Simulation summary

HSE06 hybrid DFT predicts that monoclinic Al22As40Be9Si9 (space group P2) has a net magnetic moment μ of 0.00 μB/atom.

r2SCAN meta-GGA predicts that trigonal BiTe2 (space group P-3m1) has a net magnetic moment μ of 0.00 μB/atom.

r2SCAN+rVV10 gives orthorhombic O4SbSc (space group P2_12_12) a net magnetic moment μ of 0.00 μB/atom.

r2SCAN meta-GGA predicts that monoclinic Cu2Se4SiZn (space group Pc) has a net magnetic moment μ of 0.00 μB/atom.